Computed values

At the r2SCAN level, Ga<sub>8</sub>In<sub>3</sub>Zn<sub>3</sub> [Immm, #71] shows a CIE L* of 95, a color coordinate a* of 0.00, a CIE 1976 b* coordinate of 0.00 and a C*<sub>ab</sub> of 0.00.

At the r2SCAN level, HfRh3 [Pm-3m] shows a CIE L* of 77, a color coordinate a* of 20, a CIE 1976 b* coordinate of 0.00 and a C*<sub>ab</sub> of 20.